DFT results

Task: estimate the r2SCAN+rVV10 result for Si(111)-(2×2) with adatoms and rest atoms and 3.9 HCl nm⁻² adsorbed on the initially clean surface (periodic surface cell, 1.53 nm² in area) (remark: a rebuilt layer, which a real surface needn't reach).
Answer: average Bader charge on added H atoms coordinated to 1 Si -0.65 e and d_H-Si (avg.), added H bound to 1 Si 1.488 Å

Task: estimate the r2SCAN+rVV10 result for the reconstructed C54 TiSi2(001) slab with 7.7 S per nm² adsorbed (periodic surface cell, 1.57 nm² in area) (remark: a rebuilt layer, which a real surface needn't reach).
Answer: mean QTAIM charge of added S bound to 2 Si and 1 Ti -1.30 e, mean S-Si bond length for added S bonded to 2 Si and 1 Ti 2.216 Å and mean S–Ti interatomic distance for added S bonded to 2 Si and 1 Ti 2.616 Å

Q: What does r2SCAN+rVV10 give for SrTiO3(001) (tetragonal, SrO-terminated), bare before adsorption of 14.9 HF per nm² (periodic surface cell, 1.21 nm² in area) (remark: a rebuilt layer, which a real surface needn't reach)?
A: The average Bader charge on added H atoms coordinated to 1 O is 0.64 e and the d_H-O (avg.), added H bound to 1 O is 0.983 Å.